r²SCAN+rVV10 predicts that C6H6AgClN4O4 (P-1, No. 2) has an energy above hull of 611 meV/atom, a cohesive energy of 4.36 eV/atom and a density of 2.40 g/cm³.
r²SCAN+rVV10 shifted to the HSE06 gap gives Sr2OBr2 (Ibam) an onset of direct absorption at 1 per μm of 4.99 eV, a calculated onset above band gap of 0.21 eV, an onset of direct absorption at 10 per μm of 6.19 eV, a direct absorption at 589 nm of 0.00 per μm and an efficiency of an ideal solar cell 0.5 μm thick by direct absorption of 0.0 %.
DFT (r2SCAN) gives HfAu6Zn5 (P2/m, No. 10) a unscreened plasma energy of free electrons of 5.51 eV, a least unscreened plasma energy over polarisations of 4.32 eV, a lowest plasmon of 11.99 eV, a plasmonic quality −ε1/ε2 at 633 nm of 0.62, a sunlight absorbed by an opaque piece of 27 % and a daylight through a 10 nm film of 19 %.
DFT (r2SCAN) predicts that KCuPO4·H2O (P21/c, No. 14) has a net moment of 0.00 μB/atom.
r²SCAN+rVV10 gives C26H20MnN10O4S2 (P-1, No. 2) a volume of 10.6 Å³/atom.
r²SCAN+rVV10 predicts that Cu2HgSnTe2S2 (Fmm2, No. 42) has a nearest neighbours (Cu–S) of 2.32 Å, a nearest neighbours (Sn–S) of 2.48 Å, a nearest neighbours (Cu–Te) of 2.56 Å and a nearest neighbours (Hg–S) of 2.63 Å.
DFT (r2SCAN) gives Y3Pt2Ge4 (C2/m, No. 12) a bulk modulus of 104 GPa.
r²SCAN+rVV10 gives C5H5NCl2 (P21/m, No. 11) a mean Bader basin volume (C) of 10.1 Å³, a mean Bader basin volume (H) of 4.8 Å³, a mean Bader basin volume (N) of 12.9 Å³ and a mean Bader basin volume (Cl) of 31.7 Å³.
DFT (r2SCAN) gives TaVCoPt (Pmmm, No. 47) a volume of 14.2 Å³/atom.
r²SCAN+rVV10 predicts that InTa2Se4 (Imm2, No. 44) has a bulk modulus of 49 GPa.
r²SCAN+rVV10 gives ZnBeTe2 (Pmn21, No. 31) a mean Bader charge (Zn) of 0.58 e, a mean Bader charge (Be) of 1.55 e and a mean Bader charge (Te) of -1.06 e.
DFT (r2SCAN) gives BaCuAgAs2 (I-4m2, No. 119) an electrons per atom (filled shells, As 4s) of 1.8, a band centre from the Fermi level (filled shells, As 4s) of -11.22 eV, an electrons per atom (filled shells, As 4p) of 4.2 and a band centre from the Fermi level (filled shells, As 4p) of -3.33 eV.